Calculations on a neutral N vacancy (next to 6 Hf) in Hf6TiC5N2 (space group Cm) (42-atom cell, from the pure elements) with r2SCAN+SOC (remark: doubtful: it includes the strain energy of another functional's geometry) yield a formation energy E<sub>f</sub> of 3.55 eV.

Calculations on an Au<sub>La</sub>[0] center (next to 7 Pt) in orthorhombic La<sub>4</sub>Pt<sub>3</sub>Au (space group Pmm2, no. 25) (32-atom supercell, referenced to the pure elements) with r²SCAN (remark: doubtful) yield a formation energy E<sub>f</sub> of 1.72 eV.

Calculations on a Vac<sub>Si</sub>[0] center (site 2 of 4) in monoclinic GeSi<sub>7</sub> (space group P2/c, no. 13) (32-atom host supercell, Si-rich regime) with DFT-LDA (remark: doubtful: it includes the strain energy of another functional's geometry) yield a formation energy E<sub>f</sub> of 3.83 eV.

Calculations on a Vac<sub>Zn</sub>[0] center (8-fold site) in trigonal La<sub>2</sub>Au<sub>3</sub>Zn<sub>6</sub> (space group P31m, no. 157) (33-atom supercell, referenced to the pure elements) with GGA-PBEsol yield a formation energy E<sub>f</sub> of 0.90 eV.

Calculations on a neutral Sn vacancy (site 4 of 4) in SrY2Sn9 (space group P4/mmm) (24-atom cell, from the pure elements) with HSE (remark: doubtful: it includes the strain energy of another functional's geometry) yield a formation energy E<sub>f</sub> of 0.63 eV.

With MACE-MPA-0 (machine-learned potential), we obtain for a Vac<sub>Sr</sub>[0] center (16-fold site) in monoclinic Sr<sub>3</sub>Pd<sub>7</sub>Al<sub>2</sub> (space group C2/m, no. 12) (36-atom supercell, referenced to the pure elements) a formation energy E<sub>f</sub> of 1.72 eV.

With GGA-PBEsol, we obtain for a La<sub>Fe</sub>[0] center (site 2 of 2) in monoclinic CaLa<sub>3</sub>Fe<sub>4</sub>O<sub>12</sub> (space group Pm, no. 6) (40-atom supercell, referenced to the pure elements) (remark: doubtful: two programs disagree under PBEsol) a formation energy E<sub>f</sub> of -0.61 eV.

With TM, we obtain for a neutral S-on-In antisite (4-fold site) in In3GaTe3S (space group Cm) (32-atom cell, from the pure elements) (remark: doubtful: it includes the strain energy of another functional's geometry) a formation energy E<sub>f</sub> of 2.01 eV.

With r2SCAN+D3(BJ), we obtain for an As<sub>Ga</sub>[0] center (site 2 of 4) in monoclinic In<sub>2</sub>Ga<sub>4</sub>As<sub>5</sub>Sb (space group Pm, no. 6) (24-atom supercell, referenced to the pure elements) a formation energy E<sub>f</sub> of 2.13 eV.

With GGA-PBEsol, we obtain for a Vac<sub>Ge</sub>[0] center (site 3 of 8) in triclinic SnSiGe<sub>2</sub> (space group P1, no. 1) (32-atom supercell, referenced to the pure elements) (remark: doubtful) a formation energy E<sub>f</sub> of 1.69 eV.

Calculations on a Na<sub>i</sub>[0] center in monoclinic CsNaHgS<sub>2</sub> (space group C2/m, no. 12) (30-atom supercell, referenced to the pure elements) with HSE (remark: doubtful: it includes the strain energy of another functional's geometry) yield a formation energy E<sub>f</sub> of 1.11 eV.

With r2SCAN+SOC, we obtain for a neutral N interstitial in Y3Sc5N8 (space group Cm) (32-atom cell, from the pure elements) (remark: doubtful: it includes the strain energy of another functional's geometry) a formation energy E<sub>f</sub> of 2.65 eV.

With HSE, we obtain for a Co<sub>Sn</sub>[0] center in hexagonal Zr<sub>6</sub>CoSn<sub>2</sub> (space group P-62m, no. 189) (27-atom supercell, referenced to the pure elements) (remark: doubtful: it includes the strain energy of another functional's geometry) a formation energy E<sub>f</sub> of 2.74 eV.

Calculations on a Te<sub>Se</sub>[0] center (site 1 of 3) in rhombohedral CdZn<sub>6</sub>Se<sub>3</sub>Te<sub>4</sub> (space group R3m, no. 160) (42-atom supercell, referenced to the pure elements) with PBEsol+D3(BJ) (remark: doubtful: it includes the strain energy of another functional's geometry) yield a formation energy E<sub>f</sub> of 0.19 eV.

With r²SCAN, we obtain for a Ti<sub>V</sub>[0] center in rhombohedral Ti<sub>2</sub>V<sub>3</sub>Fe (space group R-3m, no. 166) (24-atom supercell, referenced to the pure elements) a formation energy E<sub>f</sub> of 0.51 eV.

With r²SCAN, we obtain for a neutral Se vacancy (site 1 of 6) in TaSn3S2Se6 (space group P3m1) (48-atom cell, from the pure elements) (remark: doubtful: it includes the strain energy of another functional's geometry) a formation energy E<sub>f</sub> of 1.80 eV.

With PET-OMat-S (machine-learned potential), we obtain for a neutral Al vacancy (next to 6 Al and 6 Ga) in Ga5Al7 (space group C2/m) (36-atom cell, Al-rich) a formation energy E<sub>f</sub> of 0.30 eV.

With GGA-PBEsol, we obtain for a Vac<sub>Nb</sub>[0] center (site 3 of 7) in orthorhombic Nb<sub>13</sub>W<sub>3</sub> (space group Amm2, no. 38) (32-atom host supercell, Nb-rich regime) a formation energy E<sub>f</sub> of 3.40 eV.

With MACE-MPA-0 (machine-learned potential), we obtain for a Ni<sub>Al</sub>[0] center (14-fold site) in monoclinic MgNi<sub>4</sub>Al<sub>8</sub> (space group C2/m, no. 12) (26-atom supercell, referenced to the pure elements) a formation energy E<sub>f</sub> of -0.16 eV.

With r2SCAN+D3(BJ)-ATM+SOC, we obtain for a neutral In vacancy (site 1 of 2) in In3Ga5As8 (space group Fmm2) (32-atom cell, from the pure elements) (remark: doubtful: it includes the strain energy of another functional's geometry) a formation energy E<sub>f</sub> of 3.56 eV.

With r²SCAN, we obtain for a Vac<sub>Si</sub>[0] center in orthorhombic Pd<sub>4</sub>Ni<sub>2</sub>Ge<sub>2</sub>Si (space group Amm2, no. 38) (36-atom supercell, referenced to the pure elements) a formation energy E<sub>f</sub> of 3.38 eV.

With r2SCAN+SOC, we obtain for a C<sub>i</sub>[0] center in trigonal VTaC<sub>2</sub> (space group P3, no. 143) (36-atom supercell, referenced to the pure elements) (remark: doubtful: it includes the strain energy of another functional's geometry) a formation energy E<sub>f</sub> of -0.27 eV.

With r²SCAN, we obtain for a neutral K vacancy in KCaAs (space group P4/nmm) (24-atom cell, from the pure elements) a formation energy E<sub>f</sub> of 2.28 eV.

Calculations on a neutral Se vacancy (site 1 of 5) in In2Ga2Se5Te (space group P1) (30-atom cell, from the pure elements) with PBEsol+D3(BJ) (remark: doubtful: it includes the strain energy of another functional's geometry) yield a formation energy E<sub>f</sub> of 1.22 eV.

Calculations on a neutral Cl vacancy in Rb2AuCl (space group R-3m) (28-atom cell, from the pure elements) with GGA-PBEsol yield a formation energy E<sub>f</sub> of 4.04 eV.

With HSE06+D3(BJ), we obtain for a Ti<sub>Pt</sub>[0] center in trigonal TiPtS<sub>4</sub> (space group P-3m1, no. 164) (36-atom supercell, referenced to the pure elements) (remark: doubtful: it includes the strain energy of another functional's geometry) a formation energy E<sub>f</sub> of -2.54 eV.

With r²SCAN, we obtain for a He<sub>i</sub>[0] center in trigonal RbAgSiF<sub>6</sub> (space group P312, no. 149) (27-atom supercell, referenced to the pure elements) a formation energy E<sub>f</sub> of 0.02 eV.

With DFT-LDA, we obtain for a neutral Cd-on-Te antisite (next to 2 Cd and 4 Pb) in PbCdSTe (space group Pmm2) (32-atom cell, from the pure elements) (remark: doubtful: it includes the strain energy of another functional's geometry) a formation energy E<sub>f</sub> of 1.15 eV.

With HSE, we obtain for a Vac<sub>O</sub>[0] center (site 6 of 9) in monoclinic SrPb<sub>2</sub>Ti<sub>3</sub>O<sub>9</sub> (space group Pm, no. 6) (30-atom supercell, referenced to the pure elements) (remark: doubtful: it includes the strain energy of another functional's geometry) a formation energy E<sub>f</sub> of 5.22 eV.

With HSE, we obtain for a neutral Sn vacancy in Sr2Cu4SnGe3 (space group P-4m2) (40-atom cell, from the pure elements) (remark: doubtful: it includes the strain energy of another functional's geometry) a formation energy E<sub>f</sub> of 1.11 eV.

Calculations on a Vac<sub>Fe</sub>[0] center (site 3 of 4) in cubic Fe<sub>15</sub>Co (space group Pm-3m, no. 221) (32-atom host supercell, Co-rich regime) with r²SCAN (remark: doubtful: it includes the strain energy of another functional's geometry) yield a formation energy E<sub>f</sub> of 1.93 eV.

Calculations on a Vac<sub>Co</sub>[0] center in cubic TiCo<sub>4</sub>Pt (space group F-43m, no. 216) (24-atom supercell, referenced to the pure elements) with r²SCAN (remark: doubtful) yield a formation energy E<sub>f</sub> of 1.05 eV.